{"formula": "Sb₈O₁₁", "sg": "P3m1", "xc": "r²SCAN+rVV10", "theoretical least direct gap [eV]": 2.18}